First-principles data

* SnCs$_{2}$Cl$_{5}$I (I4mm): PET-MAD-S 1.6+D3(BJ) (machine-learned potential) (remark: without LO-TO splitting) highest phonon wavenumber at q = 0 (without LO–TO splitting) 293 cm-1